First-principles data

At the r2SCAN meta-GGA level, LaYV2O8 (space group I-4m2) shows a Frohlich binding (hole) of 265 meV and a Frohlich binding (electron) of 179 meV.

At the r2SCAN meta-GGA level, N3 Sr1 W1 (space group P1) (at 600 K) shows a median free path (heat carriers) of 14 nm, a median speed (heat carriers) of 2.6 km/s and a median lifetime (heat carriers) of 5.0 ps.

According to r2SCAN+rVV10, W3MoSe6S2 (space group P3m1) (at 300 K) has a lattice thermal conductivity within one 100 nm grain (a) of 26 W/(m K), a lattice thermal conductivity within one 100 nm grain (b) of 26 W/(m K) and a lattice thermal conductivity within one 100 nm grain (c) of 0.35 W/(m K).

At the r2SCAN meta-GGA level, Ga1 Ge1 O3 (space group P-31m) shows a highest phonon frequency of 798 cm-1, a mean phonon frequency of 395 cm-1, a Debye temperature of the mean phonon frequency of 758 K, a widest phonon gap of 91 cm-1, a zero point energy of 73.5 meV/atom and an isochoric specific heat at 298 K of 0.478 J/(g K).